According to HSE06, Tl2RuBr2F4 (space group P-1) has a calculated minimum direct energy gap of 1.74 eV.
At the r²SCAN+U level, the zinc molybdenum oxide ZnMo₈O₁₀ (space group No. 80) shows a calculated minimum direct energy gap of 1.26 eV.